Formula, Space group, Case, Functional, Remark, Result
Ba2Sr2SnS5, "Cm, monoclinic", -, PBEsol, doubtful, electron band mass 0.46 m_0
ScInO, R-3m, "(10-11) surface, 8.9 Å film", r2SCAN, -, specific surface energy 0.82 J m⁻²
(11-20)-oriented TaMoN2 surface, "P-6m2, hexagonal", 5.7 Å thick layer, PBEsol, -, specific surface energy 2.68 J m⁻²
InGaTeS5, "P1, triclinic", -, r2SCAN, -, bulk modulus B 15 GPa
AsS2, P21, "Te substituting for S (site 6 of 8), 6.25% Te", rVV10, -, lattice constant a 7.292 Å; unit cell dimension b 10.28 Å; c-axis length 7.960 Å; average distance from the dopant site to its 2 nearest neighbors 2.678 Å; per-atom volume change ΔV/V0 3.540 %
Mg2CdO3, "Cc, monoclinic", -, HLE17, -, computed lowest direct bandgap 2.889 eV
(11-20)-oriented MgCdHg2Te4 surface, "R3m, rhombohedral", 9.2 Å thick layer, WC, doubtful: it includes the strain energy of another functional's geometry, specific surface energy 0.31 J m⁻²
(110)-oriented half-Heusler ScNiSb surface, -, 10.7 Å thick layer, PBEsol, -, work function 3.94 eV
LaHfAu2Ga2, "Amm2, orthorhombic", "neutral Hf_Ga, periodic cell with 24 atoms", r2SCAN, -, mean outward displacement of first-shell atoms from the defect site 0.011 Å; max. displacement of host atoms 0.679 Å
CsAgS3, "C2/c, monoclinic", -, HSE06, -, reciprocal of the direction-averaged inverse hole effective mass 3.773 m_0
Mg5Sc3, "I4/mmm, tetragonal", "neutral Va_Mg (next to 8 Mg), Mg-rich limit, 32-atom supercell", OFR2, doubtful: it includes the strain energy of another functional's geometry, defect formation enthalpy ΔHf 1.53 eV
(100)-oriented La3Pd surface, "Pnma, orthorhombic", 10.8 Å thick layer, HISS, -, mean density of states in a window of roughly ±0.2 eV centred on EF 1.008 states/eV per atom